DFT results

[PET-OMAD-S (machine-learned potential)] tetragonal HfPd2Cu (#123): formation enthalpy = -0.56 eV/atom
[DFT-LDA] rock-salt TiN (Fm-3m): bulk elastic modulus = 319 GPa [observed: bulk modulus = 277 GPa]
[DFT (r2SCAN)] triclinic CaAuF5 (#2), (001)-plane biaxial strain: -0.5%: atomic volume = 16.8 A^3/atom
[N12] YRuCu (Imma) (remark: doubtful: it includes the strain energy of another functional's geometry): formation enthalpy = -0.24 eV/atom
[DFT (r2SCAN)] SrHN (I4mm): static relative permittivity = 13.0
[HISS] tetragonal CdY2Ag (#123), (001)-plane biaxial strain: -1.2%: min. optical phonon freq. at Γ (imag. as negative) = 74.73 1/cm
[hybrid DFT (HSE06)] tetragonal ZrNiCuSi2 (#119) (remark: without LO-TO splitting): highest phonon wavenumber at q = 0 (without LO–TO splitting) = 507 1/cm
[r2SCAN+D3(BJ)] rhombohedral HfZrSnS6 (#146), at a pressure of 0.5 GPa: cell parameter a = 6.329 Å, c lattice constant = 17.55 Å, density ρ = 4.753 g/cc, mean NN distance = 2.551 Å, min. Sn–1NN distance = 2.565 Å, distance from Sn to its farthest first-shell neighbor = 2.565 Å
[r2SCAN+SOC] tetragonal BaAgSi3 (#107): atomic volume = 21.0 A^3/atom
[DFT (PBEsol)] trigonal Ir2NiSi6 (#164) (remark: without LO-TO splitting): highest phonon wavenumber at q = 0 (without LO–TO splitting) = 381 1/cm
[DFT-LDA] NiTa (P4/nmm): Debye temperature (elastic) = 340.6 K
[DFT (r2SCAN)] tetragonal Rh5Ni (#123) (remark: without LO-TO splitting): highest phonon wavenumber at q = 0 (without LO–TO splitting) = 256 1/cm
[DFT (PBEsol)] SnGe (C2/m), at 8 GPa: DOS within ~0.2 eV of EF = 0.016 states/eV per atom
[MACE-MPA-0 (machine-learned potential)] tetragonal NiPt5Fe2 (#139), (001)-plane biaxial strain: -1.2% (remark: without LO-TO splitting): highest phonon wavenumber at q = 0 (without LO–TO splitting) = 230 1/cm
[hybrid DFT (HSE06)] rhombohedral In2Al2AsSb3 (#160): calculated direct band gap = 0.422 eV
[DFT (PBEsol)] trigonal TiRhZn (#164): atomic volume = 14.2 A^3/atom